Computed values

Formula	Symmetry	Theory	Remark	Result
W₃Ge₂Si₄	C222	SevenNet-l3i5 (machine-learned potential)	-	volume 14.3 Å³ per atom
HfSnGe2O8	Cm	r2SCAN meta-GGA	doubtful	hole mass (harmonic mean over directions) 6.868 m_e